Computed values

compound & space group & functional & lowest ω$_{opt}$(Γ) (< 0 if imaginary) [cm^-1] \\
\hline
CoNiS$_{2}$ & R-3m, No. 166 & PBEsol & 110.1 \\